Sc2Fe9Ga [P4/mmm] | HSE06 (remark: doubtful: it includes the strain energy of another functional's geometry) | formation energy from the elements: 0.11 eV atom⁻¹
silver tin selenide Ag$_{4}$Sn$_{3}$Se$_{8}$ [R$\bar{3}$m], (11$\bar{2}$0) plane strained biaxially by -2.4% | PBEsol | atomic volume: 23.8 Å³ per atom